{"formula": "monoclinic ordered In₀.₂₅Al₀.₇₅P₀.₅Sb₀.₂₅As₀.₂₅", "sg": "Cm", "case": "(100) in-plane biaxial strain of -2%", "xc": "GGA-PBEsol", "volume [Å³/atom]": 23.5}